Computed values

formula & space group & system & measured & theory & remark & result \\
\hline
MgCd3STe3 & R3m, no. 160 & - & - & mBJ & - & electron effective mass 0.23 mₑ \\
Na4MgSi2Se6 & C2, no. 5 & uniaxial [100] strain of -3% & - & r2SCAN meta-GGA & doubtful & hole effective mass (harmonic mean over directions) 1.341 mₑ \\
Rb2InAsBr6 & R-3, no. 148 & - & - & PET-OMat-S (machine-learned potential) & without LO-TO splitting & highest-frequency Γ mode without LO–TO splitting 151 1/cm \\
CdIrNiGa & F-43m, no. 216 & - & - & vdW-DF-C09 & - & calculated E_g 0.0 eV \\
Cr8Co6PdPt & P2/m, no. 10 & - & - & r2SCAN meta-GGA & - & volumetric mass density 9.031 g/cc; average nearest-neighbor distance 2.441 Å; cell parameter a 7.118 Å; b 4.109 Å; lattice constant c 7.139 Å; β (conventional cell) 109.4 degrees \\
R-Nb2O5 & C2/m, no. 12 & +1.5% equibiaxial strain in (100) & unstrained Nb2O5 (orthorhombic, Pbam): band gap = 3.5 eV & HSE06 hybrid DFT & - & calculated E_g 3.9 eV \\
PN2F5 & P1, no. 1 & - & - & DD-RSH-CAM & - & calculated E_g 15.5 eV \\
SrPbO3 & Pm-3m & - & - & MACE-MPA-0 (machine-learned potential) & without LO-TO splitting & highest-frequency Γ mode without LO–TO splitting 609 1/cm \\